First-principles data

According to HSE06+SOC, electrons as charge carriers in titanite-type CaGe₂O₅ (C2/c, no. 15) has a Seebeck coefficient at 300 K (doping 1e+18 per cm³) of -360 μV/K, a Seebeck coefficient at 300 K (doping 1e+19 per cm³) of -174 μV/K and a Seebeck coefficient at 300 K (doping 1e+20 per cm³) of -50 μV/K. According to DFT (r2SCAN), double perovskite La₂MgSnO₆ (temperature: 300 K) has a frequency below which heat is carried (50%) of 50 cm-1 and a frequency below which heat is carried (90%) of 135 cm-1.